r2SCAN meta-GGA predicts that Ta5B2C4 (P63/mmc) has a volume of 10.6 Å³/atom. HSE06 hybrid DFT predicts that Sr2GeSiAs4 (C2/c) has a theoretical least direct gap of 1.18 eV and a theoretical band gap with spin-orbit coupling of 1.09 eV.